formula; space group; functional; result
Zr2TeSe3; Pmn2_1; PET-OMAD-S+D3(BJ) (machine-learned potential); heat of formation -1.19 eV per atom
TmFe2Si2; I4/mmm; MACE-MPA-0 (machine-learned potential); volume per atom 14.7 Å³/atom